We ran transition-state theory on HSE06-D3(BJ)//r2SCAN+rVV10 on the reaction Ru(tmm)(CO)3 → Ru(tmm)(CO)2* + CO (Ru(tmm)(CO)3 = tricarbonyl(trimethylenemethane)ruthenium) at a full inhibitor layer of butanethiol (bound by BuSH + F* → C4H9S* + HF; 4.2 per nm²) on amorphous HfO2 surface with 6.7 F atoms per nm² (at a gas pressure of 10 Pa, in a 1.19 nm² simulation cell) (remark: not checked against measurements; a higher saddle may lie on the way; a surface atom is drawn up, over an unknown barrier; an unconfirmed saddle; one patch of a glass that a learned potential made; the slab has a lower form; with estimated vibrations) and found that its common logarithm of the net per-site reaction rate in s⁻¹ at 150 °C, competition from other reactions ignored is -30.9, its common logarithm of the net per-site reaction rate in s⁻¹ at 250 °C, competition from other reactions ignored is -25.2 and its common logarithm of the net per-site reaction rate in s⁻¹ at 350 °C, competition from other reactions ignored is -21.3. We ran transition-state theory on HSE06-D3(BJ)//r2SCAN+rVV10 on the reaction C4H12NOSi* + H2 → C4H13NOSi + H* at a full inhibitor layer of bis(dimethylamino)dimethylsilane (bound by SiMe2(NMe2)2 + H* → SiC4H12N* + C2H7N; 2.0 per nm²) on amorphous MoO3 slab with a surface OH density of 4.1 per nm², modeling the native oxide on molybdenum (at a gas pressure of 10 Pa, in a 1.46 nm² simulation cell) (remark: r2SCAN+rVV10 missed its lab check on layers' densities and losses; one patch of a glass that a learned potential made; with estimated vibrations) and found that its common logarithm of the net per-site reaction rate in s⁻¹ at 150 °C, competition from other reactions ignored is -19.1, its common logarithm of the net per-site reaction rate in s⁻¹ at 250 °C, competition from other reactions ignored is -14.7, its common logarithm of the net per-site reaction rate in s⁻¹ at 350 °C, competition from other reactions ignored is -11.7 and its common logarithm of the net per-site reaction rate in s⁻¹ at 450 °C, competition from other reactions ignored is -9.5. When the reaction HfCp(NMe2)3 → Hf(C5H5)(NMe2)2* + NMe2* (HfCp(NMe2)3 = (cyclopentadienyl)tris(dimethylamido)hafnium) at a full inhibitor layer of aniline (bound by aniline → C6H6N* + ½ H2; 2.7 per nm²) on clean (110) surface of tungsten (at a gas pressure of 10 Pa, in a 1.48 nm² simulation cell) is calculated with transition-state theory on r2SCAN+rVV10 (remark: not checked against measurements; a structure isn't fully relaxed; from a constrained structure, not a true saddle; the final products' energy is unknown; with estimated vibrations), the common logarithm of the net per-site reaction rate in s⁻¹ at 150 °C, competition from other reactions ignored is -44.5, the common logarithm of the net per-site reaction rate in s⁻¹ at 250 °C, competition from other reactions ignored is -37.4 and the common logarithm of the net per-site reaction rate in s⁻¹ at 350 °C, competition from other reactions ignored is -32.5. When the reaction O-H* + Ru(EtCp)2 → O-Ru(EtCp)* + EtCpH (Ru(EtCp)2 = bis(ethylcyclopentadienyl)ruthenium) at a full inhibitor layer of (3-aminopropyl)triethoxysilane (bound by APTES + H* → SiC7H18NO2* + C2H6O; 1.4 per nm²), less one molecule per cell, on amorphous SiO2 surface bearing 4.1 OH groups per nm² (at a gas pressure of 10 Pa, in a 1.45 nm² simulation cell) is calculated with transition-state theory on optB88-vdW//r2SCAN+rVV10 (remark: not checked against measurements; one patch of a glass that a learned potential made; the slab has a lower form; with estimated vibrations), the common logarithm of the net per-site reaction rate in s⁻¹ at 150 °C, competition from other reactions ignored is -16.4 and the common logarithm of the net per-site reaction rate in s⁻¹ at 250 °C, competition from other reactions ignored is -11.9. When the reaction Ru(acac)3 → Ru(acac)2* + acac* (Ru(acac)3 = tris(acetylacetonato)ruthenium) on amorphous Al2O3 surface bearing 7.2 OH groups per nm² (at a gas pressure of 10 Pa, in a 2.22 nm² simulation cell) is calculated with transition-state theory on r2SCAN+rVV10 (remark: this method missed its lab check on sticking probabilities; a lower, reacted state exists; one patch of a glass that a learned potential made; the product can fall back, so it assumes a further step that takes 1 s; the slab has a lower form; with estimated vibrations), the common logarithm of the net per-site reaction rate in s⁻¹ at 150 °C, competition from other reactions ignored is -11.8, the common logarithm of the net per-site reaction rate in s⁻¹ at 250 °C, competition from other reactions ignored is -12.7, the common logarithm of the net per-site reaction rate in s⁻¹ at 350 °C, competition from other reactions ignored is -13.5 and the common logarithm of the net per-site reaction rate in s⁻¹ at 450 °C, competition from other reactions ignored is -14.1. When the reaction C4H7O* + H2 → C4H8O + H* at a full inhibitor layer of butanoic acid (bound by nPrCOOH → C4H7O* + O* + ½ H2; 3.9 per nm²) on clean (110) surface of molybdenum (at a gas pressure of 10 Pa, in a 1.54 nm² simulation cell) is calculated with transition-state theory on optB88-vdW//r2SCAN+rVV10 (remark: r2SCAN+rVV10 missed its lab check on layers' densities and losses; the loss may only thin the layer; the top comes before the co-reactant splits; with estimated vibrations), the common logarithm of the net per-site reaction rate in s⁻¹ at 150 °C, competition from other reactions ignored is -8.6, the common logarithm of the net per-site reaction rate in s⁻¹ at 250 °C, competition from other reactions ignored is -5.4, the common logarithm of the net per-site reaction rate in s⁻¹ at 350 °C, competition from other reactions ignored is -3.3 and the common logarithm of the net per-site reaction rate in s⁻¹ at 450 °C, competition from other reactions ignored is -1.7. We ran transition-state theory on rev-vdW-DF2//r2SCAN+rVV10 on the reaction Ru(tmm)(CO)3 → Ru(tmm)(CO)2* + CO* (Ru(tmm)(CO)3 = tricarbonyl(trimethylenemethane)ruthenium) at a full inhibitor layer of isopropanol (bound by iPrOH → C3H7O* + ½ H2; 3.4 per nm²), less one molecule per cell, on clean (111) surface of copper (at a gas pressure of 10 Pa, in a 1.48 nm² simulation cell) (remark: not checked against measurements; from a constrained structure, not a true saddle; the inhibitors move aside, over an unknown barrier; the product can fall back, so it assumes a further step that takes 1 s; the top may be a constrained point on the way into the layer; with estimated vibrations) and found that its common logarithm of the net per-site reaction rate in s⁻¹ at 150 °C, competition from other reactions ignored is -9.8, its common logarithm of the net per-site reaction rate in s⁻¹ at 250 °C, competition from other reactions ignored is -10.5 and its common logarithm of the net per-site reaction rate in s⁻¹ at 350 °C, competition from other reactions ignored is -10.9. When the reaction Mo(cht)(CO)3 → C10H7MoO3* + H* (by C-H scission, on the surface's metal atoms; Mo(cht)(CO)3 = tricarbonyl(cycloheptatriene)molybdenum) at a full inhibitor layer of acetylacetone (enol) (bound by Hacac → C5H7O2* + ½ H2; 3.4 per nm²) on clean TiN(100) surface (at a gas pressure of 10 Pa, in a 1.78 nm² simulation cell) is calculated with transition-state theory on r2SCAN+rVV10 (remark: not checked against measurements; from a constrained structure, not a true saddle; its electronic state is in doubt; the final products' energy is unknown; with estimated vibrations), the common logarithm of the net per-site reaction rate in s⁻¹ at 150 °C, competition from other reactions ignored is -53.8, the common logarithm of the net per-site reaction rate in s⁻¹ at 250 °C, competition from other reactions ignored is -44.1 and the common logarithm of the net per-site reaction rate in s⁻¹ at 350 °C, competition from other reactions ignored is -37.5. We ran transition-state theory on rev-vdW-DF2//r2SCAN+rVV10 on the reaction Hf(MeCp)2Me2 → Hf(MeCp)Me2* + MeCp* (Hf(MeCp)2Me2 = dimethylbis(methylcyclopentadienyl)hafnium) at a full inhibitor layer of butanethiol (bound by BuSH → C4H9S* + ½ H2; 5.7 per nm²) on clean (0001) surface of ruthenium (at a gas pressure of 10 Pa, in a 1.57 nm² simulation cell) (remark: not checked against measurements; a surface atom is drawn up, over an unknown barrier; from a constrained structure, not a true saddle; the final products' energy is unknown; the top may be a constrained point on the way into the layer; with estimated vibrations) and found that its common logarithm of the net per-site reaction rate in s⁻¹ at 150 °C, competition from other reactions ignored is -81.0, its common logarithm of the net per-site reaction rate in s⁻¹ at 250 °C, competition from other reactions ignored is -66.1 and its common logarithm of the net per-site reaction rate in s⁻¹ at 350 °C, competition from other reactions ignored is -56.0. We ran transition-state theory on rev-vdW-DF2//r2SCAN+rVV10 on the reaction Ru(cymene)(chd·H)* + H2 → RuH(cymene)(chd·H)* + H* (with that H on an atom that held the fragment) on hydroxylated monoclinic ZrO2(-111), with 4.5 bridging OH per nm², carrying the product of O-H* + Ru(cymene)(chd) → O-Ru(cymene)(chd·H)* (at a gas pressure of 10 Pa, in a 1.33 nm² simulation cell) (remark: not checked against measurements; a lower path may exist; the product can fall back, so it assumes a further step that takes 1 s; with estimated vibrations) and found that its common logarithm of the net per-site reaction rate in s⁻¹ at 150 °C, competition from other reactions ignored is -12.3, its common logarithm of the net per-site reaction rate in s⁻¹ at 250 °C, competition from other reactions ignored is -12.0, its common logarithm of the net per-site reaction rate in s⁻¹ at 350 °C, competition from other reactions ignored is -11.8 and its common logarithm of the net per-site reaction rate in s⁻¹ at 450 °C, competition from other reactions ignored is -11.6. When the reaction RuCp2 → C10H9Ru* + H* (by C-H scission; RuCp2 = bis(cyclopentadienyl)ruthenium) on bare Ir(111) (1.02 nm² cell, gas at 10 Pa) is calculated with transition-state theory on r2SCAN+rVV10 (remark: this method missed its lab check on sticking probabilities; a higher saddle may lie on the way; assumes that the H is carried off; crowded by its periodic images; the adsorbed molecule has a nearly broken bond), the common logarithm of the net per-site reaction rate in s⁻¹ at 150 °C, competition from other reactions ignored is -0.9, the common logarithm of the net per-site reaction rate in s⁻¹ at 250 °C, competition from other reactions ignored is 1.8, the common logarithm of the net per-site reaction rate in s⁻¹ at 350 °C, competition from other reactions ignored is 3.5 and the common logarithm of the net per-site reaction rate in s⁻¹ at 450 °C, competition from other reactions ignored is 4.1. We ran transition-state theory on rev-vdW-DF2//r2SCAN+rVV10 on the reaction Hf(NMe2)4 → Hf(NMe2)3* + NMe2* (Hf(NMe2)4 = tetrakis(dimethylamido)hafnium) at a full inhibitor layer of butanethiol (bound by BuSH + OH* → C4H9S* + H2O; 5.5 per nm²) on hydroxylated wurtzite ZnO(0001), with 5.6 bridging OH per nm² (1.44 nm² cell, gas at 10 Pa) (remark: not checked against measurements; from a constrained structure, not a true saddle; the final products' energy is unknown; the polar slab has an unscreened field; with estimated vibrations) and found that its common logarithm of the net per-site reaction rate in s⁻¹ at 150 °C, competition from other reactions ignored is -128.6, its common logarithm of the net per-site reaction rate in s⁻¹ at 250 °C, competition from other reactions ignored is -105.5 and its common logarithm of the net per-site reaction rate in s⁻¹ at 350 °C, competition from other reactions ignored is -89.8.